Within hybrid DFT (HSE06), NaAgF4 (space group C2/m) is found to have a calculated smallest valence-to-conduction band separation at the same k-point of 3.75 eV.

KWB3O8 (space group P1) was studied in hybrid DFT (HSE06), where its calculated smallest valence-to-conduction band separation at the same k-point equals 6.01 eV.

Within hybrid DFT (HSE06), PbBeGeO4 (space group I-4) is found to have a calculated smallest valence-to-conduction band separation at the same k-point of 5.03 eV and a crystallographic density D_x of 6.16 g cm⁻³.

Within hybrid DFT (HSE06), Sr3P14 (space group P2_1/c) is found to have a calculated smallest valence-to-conduction band separation at the same k-point of 2.49 eV.

Within hybrid DFT (HSE06), Sr2LaH7 (space group Immm) is found to have a calculated smallest valence-to-conduction band separation at the same k-point of 2.97 eV.

Within r2SCAN+U, La2CoGaO6 (space group P4/m) is found to have a calculated smallest valence-to-conduction band separation at the same k-point of 2.12 eV.

Within r2SCANh, SrGeS2 (space group P2_1/c) is found to have a calculated smallest valence-to-conduction band separation at the same k-point of 2.32 eV and a crystallographic density D_x of 3.75 g cm⁻³.

Li2Th(CN2)3 (space group P63/mcm) was studied in hybrid DFT (HSE06), where its calculated smallest valence-to-conduction band separation at the same k-point equals 4.47 eV.

CsSbO2 (space group C2/c) was studied in r2SCAN+rVV10, where its calculated smallest valence-to-conduction band separation at the same k-point equals 2.76 eV.

KVW2O9 (space group Cmm2) was studied in hybrid DFT (HSE06), where its calculated smallest valence-to-conduction band separation at the same k-point equals 3.46 eV.

KGa2AsSe2 (space group P-4m2) was studied in hybrid DFT (HSE06), where its calculated smallest valence-to-conduction band separation at the same k-point equals 1.72 eV.

NbSbO4 (space group Cc) was studied in hybrid DFT (HSE06), where its calculated smallest valence-to-conduction band separation at the same k-point equals 3.74 eV. In experiments on NbSbO4 (Pna21), the band gap is 3.12 eV (powder).